crystal; symmetry; system; method; remark; net magnetic moment [μB per atom]; measured
RuCoEuSi2; I-4m2, no. 119; -; PBEsol; -; 1.4; -
NiPt2Co; Pmm2, no. 25; (110) surface, t_film = 6.5 Å; HSEsol; doubtful: the cells may be in different spin or electronic states, so their differences needn't come from the stated change; 1.0; -
CaCoF4; I41/a; -; HISS; -; 0.5; -
Eu2PBr; R-3m; (10-10) surface, 7.3 Å film; r²SCAN; -; 3.5; -
VZr3N4; Pm-3m, no. 221; -; LDA; not the ground state; 0.2; -
erbium; P63/mmc, no. 194; -; HISS; -; 2.2; saturation moment per atom 9.1 μB (0 K)
SnVS4; Imma, no. 74; (110) surface, t_film = 7.4 Å; r²SCAN; doubtful; 0.1; -
NiPd4Fe4; I4/mmm, no. 139; (001) surface, t_film = 5.4 Å; HSE06; -; 1.7; -
NiCo5Rh2; R3m, no. 160; (11-20) surface, t_film = 5.1 Å; r²SCAN; -; 1.6; -
PrCu2Si2; I4/mmm; (100) surface, 4.0 Å film; r²SCAN; -; 0.5; -
CoRh2; -; (0001) surface slab, ~13 Å slab cut parallel to the {111} planes of the cubic parent structure; HSE06; -; 1.4; -
NbCrSrBaO6; F-43m, no. 216; -; r2SCAN-L; not the ground state; 0.3; -
NiCo3Rh2; C2/m, no. 12; -; r²SCAN; -; 1.4; -
CuAgCo2; R3m, no. 160; (11-20) surface, t_film = 6.5 Å; HSE12s; -; 1.1; -
SnGa2Mn2; P-3m1, no. 164; (0001) surface, t_film = 9.9 Å; LDA; -; 0.9; -
Mn2MgCl6; C2/m, no. 12; 2D sheet, layer count 2; LDA; not the ground state; 1.1; -
chromium diarsenide; Cmc21, no. 36; (110) surface, t_film = 8.8 Å; BLYP; -; 0.7; -
VZnO3; Pnma, no. 62; (001) surface, t_film = 10.1 Å; PBEsol; -; 0.2; -
Cs2MoOF5; -; (100) film, about 10 Å thick ({110} on the underlying cubic axes); SOGGA; -; 0.1; -
Ni8CoMn2Fe; P-31m, no. 162; -; HSE12s; doubtful: the cell isn't fully relaxed; 1.8; -
Al2RhFe; P4/mmm, no. 123; (110) surface, t_film = 8.2 Å; BEEF-vdW; -; 0.5; -
Cu2USr2S5; C2/m, no. 12; (010) surface, t_film = 7.8 Å; PBEsol; -; 0.2; -
Na3SmBr6; R-3; -; r²SCAN; -; 0.5; -
Co2FeCr; I-4m2, no. 119; (100) surface, t_film = 3.5 Å; PBEsol; -; 2.4; -
ZnFe8; I4/mmm, no. 139; (100) surface, t_film = 8.4 Å; HISS; -; 2.7; -
CoBa2N2; C2/m, no. 12; (010) surface, t_film = 5.6 Å; vdW-DF-cx; -; 0.2; -
CoFe6; -; (11-20) surface slab, ~10 Å slab cut parallel to the {321} planes of the cubic parent structure; r²SCAN; -; 2.6; -
MnCo5Zn2; I4/mmm; (100) surface, 8.0 Å film; HSE06; -; 1.7; -
Ni4Pt3; R3m, no. 160; (11-20) surface, t_film = 4.0 Å; PBEsol; -; 0.7; -
Ni8N; Fm-3m, no. 225; (111) surface, t_film = 4.1 Å; r2SCAN+rVV10; doubtful; 0.4; -
CaMnCl4; P2/m; -; optB86b-vdW+U; -; 0.8; -
AgCuAsO4; I-4; -; optB86b-vdW; -; 0.1; -